compound; functional; nearest Ni neighbor distance in the transition-state geometry of the most favorable hop [Å]; vertical distance above the clean surface's outermost atom at the saddle of the minimum-barrier hop [Å]; Bader charge at the transition state for the most favourable hop [e]; absolute Hirshfeld spin moment of the adatom at the saddle point of the easiest hop [μB]
Mn/Ni(111) (single adatom, 1.5% biaxial compression); RPBE; 2.35; 1.92; 0.54; 4.41